Simulation summary

SiH2F* scission to SiHF* + H* on Si-terminated ZrSi2 (021) (axis convention c < a < b) | rev-vdW-DF2 | Si-H bond length in the transition state (breaking bond): 2.19 Å | imaginary frequency of the transition state (magnitude, rigid slab): 618 cm⁻¹ | net charge on the adsorbate at the saddle point (Bader partitioning): -0.56 e | ΔZPE‡ (forward): -0.10 eV
Ge-doped BP (F-43m, 6.25% of B sites substituted, 2.7×10²¹ cm⁻³), non-SOC calculation, ordered array of neutral impurities, host at its undoped r2SCAN lattice constants | HSE06 on r2SCAN geometries (remark: not checked against measurements) | Fermi energy referenced to the CBM (RBA, dopant-free host, same electron density): 0.476 eV | DOS(E_F) of the pristine host under equivalent rigid-band electron doping: 9.5e+21 per eV per cm³